Computed values

DFT-r2SCAN run on LaRhGe2 (Cmcm), r2SCAN structure, axes c < a < b finished: ballistic-limit conductance per cross-sectional area, current crossing the (111) plane = 0.589 ×10¹⁵ S/m²
DFT-HSE06 run on Cs2AgAuCl6 (Fm-3m), r2SCAN structure (remark: without dispersion, so weakly bound layers or chains may lie too far apart) finished: ballistic-limit conductance per cross-sectional area, current crossing the (001) plane = 0.176 ×10¹⁵ S/m², ballistic-limit conductance per cross-sectional area, current crossing the (110) plane = 0.200 ×10¹⁵ S/m², ballistic-limit conductance per cross-sectional area, current crossing the (111) plane = 0.200 ×10¹⁵ S/m²